Simulation summary

HfN₄Zr₃ (No. 123), (001) in-plane biaxial strain of +2.4% by PBE -> density of states at the Fermi level 0.327 states/eV per atom, direction-averaged in-plane stress σip (positive for tension) 11.91 GPa
CoNiSi (F-43m) by LDA -> density of states at the Fermi level 1.495 states/eV per atom, ⟨vF⟩ 1.943 10⁵ m/s, electron spin polarization in an energy window around EF -57.80 %, maximum atom-resolved spin moment 0.812 Bohr magnetons
BiCs₂F₆Hg (No. 225), external pressure of 4 GPa by LAK -> density of states at the Fermi level 0.362 states/eV per atom
VCu2Sn (Ama2) by PBE -> density of states at the Fermi level 0.542 states/eV per atom, electron spin polarization in an energy window around EF -19.82 %, maximum atom-resolved spin moment 0.605 Bohr magnetons
VSeTe (P-3m1) by LDA (VWN) -> density of states at the Fermi level 0.407 states/eV per atom, electron spin polarization in an energy window around EF -3.57 %, maximum atom-resolved spin moment 0.702 Bohr magnetons
gamma-CuTi (No. 129), (100) in-plane biaxial strain of +0.5% by PBE -> density of states at the Fermi level 0.624 states/eV per atom, ⟨vF⟩ 3.904 10⁵ m/s
MnFePt6 (P4/mmm), +1% biaxial strain in the (100) plane by PBEsol (remark: doubtful) -> density of states at the Fermi level 0.771 states/eV per atom, electron spin polarization in an energy window around EF -0.02 %
ReS₂Se₂W (No. 187), external pressure of 4 GPa by LDA (remark: doubtful) -> density of states at the Fermi level 0.814 states/eV per atom
Ge₂MoSi₂Ta (No. 8) by PBE -> density of states at the Fermi level 0.282 states/eV per atom
cubic perovskite NbO₃Sr (No. 221) by WC (remark: doubtful: the k-mesh, or the interpolation on it, may be too coarse) -> density of states at the Fermi level 0.253 states/eV per atom
C₂SiV (No. 186), keeping the ZrSiC₂ lattice by r2SCAN -> density of states at the Fermi level 0.564 states/eV per atom, electron spin polarization in an energy window around EF 100 %, maximum atom-resolved spin moment 0.907 Bohr magnetons
CoNiSi₄ (No. 166), ε_[11-20] = +0.75%, uniaxial by optB88-vdW -> density of states at the Fermi level 0.201 states/eV per atom
NW (No. 194) by PBEsol -> density of states at the Fermi level 0.304 states/eV per atom
C15 Co₂Ti, ε_[001] = +3%, uniaxial by optB88-vdW -> density of states at the Fermi level 1.467 states/eV per atom
La₂NiS₆Zn (No. 148) by WC -> density of states at the Fermi level 0.427 states/eV per atom
Ag₅Ca (No. 191) by PBEsol -> density of states at the Fermi level 0.398 states/eV per atom